Simulation summary

| Crystal | Symmetry | Case | Method | Remark | Result | experiment |
|---|---|---|---|---|---|---|
| Mo3S4Se2 | Cm | sheet, 2 layers | PBE+D3(BJ) | doubtful | ionization potential (IP) 5.75 eV | - |
| ordered MgCl0.5Br1.5 | P2/m | ultrathin sheet, layer count 2 | PBE+D3 | - | calculated direct gap E_g,dir 4.760 eV | - |
| Al2Cu | P-3m1 | +2% biaxial epitaxial strain on (0001), i.e. {111} referred to the cubic parent cell | PBEsol | - | a-axis length 2.889 Å; c 6.143 Å | - |
| HfMoN2 | P-6m2 | neutral Mo monovacancy, 32 atoms per supercell | RPBE | - | density of states within about 0.4 eV of the Fermi energy 0.466 states/eV per atom | - |
| Mg2HgZnO4 | Amm2 | (010)-oriented surface, slab thickness = 4.0 Å | r2SCAN+rVV10 | doubtful: the cells may differ in a second way, such as a distortion that only some of them made, so their differences needn't come from the stated change | work function 4.88 eV | - |
| AsTaO4 | Pnna | - | MACE-MPA-0 (machine-learned potential) | - | ΔE_f -2.30 eV per atom | - |
| tetragonal perovskite lead(II) titanate | - | H-on-O substitution (next to 1 Ti), dopant: H, 16.7% | PBEsol | doubtful: the moment doesn't fit the electron count, so bands are partly filled on this k-mesh | total spin magnetic moment of the cell 0.576 μB; maximum local spin moment 0.274 μB | - |
| SrCl2 | Pnnm | (100) surface, 9.9 Å film | PBEsol | - | electron affinity 2.42 eV | - |
| copper monoxide | - | film, in (101) orientation,, with a thickness of about 8 Å | HSE06 | doubtful: this k-mesh is coarse for a metal | work function 5.75 eV | - |
| MoWS3Se | P3m1 | - | PBE+D3(BJ) | - | a-axis length 3.182 Å; c 24.53 Å | - |
| TiNb2Mo4 | Cm | Sn-on-Nb substitution (14-fold site), 1 in every 8 substituted | PBE | doubtful: it includes the strain energy of another functional's geometry | energy of substitution 0.01 eV | - |
| rock salt caesium chloride | - | (001)-oriented surface, slab thickness = 3.5 Å | PBE | - | ionization potential (IP) 5.66 eV | CsCl (Pm-3m): ionisation energy 7.71 eV (photoelectric threshold) |